Relaxed structures from a DFT study of the gas-phase reaction Hf(MeCp)2(CH3)2 + cyclo[NHSiH2NHSiH2] → Hf(NHSiH2NHSiH2(cyclo[C(CH3)CHCHCHCH]))(MeCp)(CH3)2; second reactant: a molecular model of a silazane ring of two Si, surface modeled: silicon nitride

They can include metastable forms and fragments. Learned potentials proposed many of the starting structures.

A free molecule (14 C, 26 H, 1 Hf, 2 N and 2 Si atoms, singlet), relaxed in ωB97X-D3(BJ):
45
pbc="F F F"
Hf 0.809 0.284 1.907
C -1.056 -0.792 2.572
H -1.898 -0.084 2.685
H -1.421 -1.665 2.008
H -0.818 -1.154 3.59
C 1.109 1.115 3.977
H 1.202 0.361 4.777
H 0.241 1.753 4.228
H 2.008 1.758 4.03
C -3.613 -1.251 -2.574
H -4.425 -0.819 -1.968
H -3.945 -1.274 -3.624
H -3.46 -2.29 -2.242
C -2.326 -0.431 -2.433
Si -1.793 -0.489 -0.597
H -1.591 -1.924 -0.286
H -2.864 0.093 0.239
N -0.323 0.409 -0.345
H 0.363 0.105 -1.03
Si -0.302 2.175 -0.205
H 0.382 2.747 -1.398
H -1.707 2.666 -0.202
N 0.544 2.267 1.246
H 0.768 3.118 1.737
C -1.102 -0.91 -3.141
H -0.776 -1.953 -3.154
C -0.463 0.154 -3.701
H 0.486 0.125 -4.24
C -1.257 1.357 -3.47
H -0.986 2.36 -3.806
C -2.372 1.021 -2.767
H -3.169 1.693 -2.444
C 2.881 -0.001 -0.954
H 2.246 -0.474 -1.721
H 2.685 1.084 -0.963
H 3.925 -0.148 -1.27
C 2.646 -0.61 0.404
C 1.811 -1.719 0.706
H 1.19 -2.259 -0.01
C 1.918 -2.004 2.091
H 1.382 -2.789 2.624
C 2.803 -1.06 2.659
H 3.089 -0.994 3.707
C 3.247 -0.197 1.621
H 3.931 0.645 1.738

A free molecule (14 C, 26 H, 1 Hf, 2 N and 2 Si atoms, singlet), relaxed in ωB97X-D3(BJ):
45
pbc="F F F"
Hf 1.034 -0.69 1.108
C -0.797 -2.065 1.135
H -1.714 -1.446 1.197
H -0.874 -2.629 0.182
H -0.866 -2.816 1.938
C 0.568 1.398 1.87
H -0.385 1.347 2.434
H 0.418 2.138 1.065
H 1.309 1.842 2.552
C -3.766 2.508 -1.869
H -3.224 3.466 -1.933
H -4.545 2.506 -2.647
H -4.264 2.466 -0.887
C -2.815 1.322 -2.057
Si -1.501 1.397 -0.672
H -2.231 1.382 0.617
H -0.742 2.658 -0.827
N -0.413 0.04 -0.777
H -0.971 -0.8 -0.912
Si 1.002 0.028 -1.831
H 0.778 -0.861 -3.003
H 1.209 1.412 -2.341
N 2.108 -0.549 -0.692
H 3.07 -0.756 -0.905
C -3.372 -0.056 -1.931
H -4.049 -0.368 -1.131
C -2.856 -0.84 -2.916
H -3.038 -1.909 -3.049
C -2.009 -0.021 -3.778
H -1.461 -0.389 -4.648
C -2.008 1.256 -3.311
H -1.474 2.109 -3.735
C 4.199 0.439 2.085
H 4.582 0.386 1.055
H 3.732 1.426 2.219
H 5.062 0.379 2.769
C 3.217 -0.666 2.356
C 3.151 -1.921 1.697
H 3.798 -2.243 0.88
C 2.082 -2.667 2.245
H 1.754 -3.655 1.923
C 1.492 -1.885 3.272
H 0.633 -2.169 3.878
C 2.195 -0.662 3.344
H 1.98 0.158 4.029
